Simulation summary

Ti5O8 (Cm, #8) by DFT (r2SCAN) → formation energy per atom -3.18 eV per atom
Li2Rh (R32, #155) by DFT (r2SCAN) → formation energy per atom -0.14 eV per atom